{"formula": "wurtzite-structure Zn₀.₆₇Mg₀.₃₃O with 12.5% cation-site occupancy by gallium and 6.25% charge-compensating metal-site vacancies", "case": "fully relaxed, single Zn₂₃Mg₁₆Ga₆O₄₈ SQS", "xc": "DFT-HSE06", "remark": "not checked against measurements", "thickness coupling coefficient kt² [%]": 15.7}
{"formula": "solid C15H30N3O6Sb (SMILES CCN(CC)C(=O)[O][Sb]([O]C(=O)N(CC)CC)[O]C(=O)N(CC)CC)", "case": "molecular crystal, space group R-3, 2 formula units per primitive cell", "xc": "rev-vdW-DF2", "crystal density [g cm⁻³]": 1.580, "lattice constant a [Å]": 14.421, "lattice constant c [Å]": 16.459}
{"formula": "rhombohedral FOY", "case": "As substituting for F", "xc": "DFT-HSE06", "remark": "the host's gap may be too narrow", "E(2+/4+) - E_VBM [eV]": 2.80, "E_CBM - E(2+/4+) [eV]": 3.83, "E(−/0) - E_VBM [eV]": 4.04, "E_CBM - E(−/0) [eV]": 2.59, "E(2−/−) - E_VBM [eV]": 4.33, "E_CBM - E(2−/−) [eV]": 2.30}
{"formula": "gas-phase ion-pair formation e⁻ + SiMe(OH)3 → Si(OH)3⁺ + CH3⁻ + e⁻", "xc": "B2GP-PLYP-D3(BJ)//ωB97X-D3(BJ)", "remark": "not checked against measurements", "minimum energy thermochemically required for the reaction at 0 K [eV]": 10.78}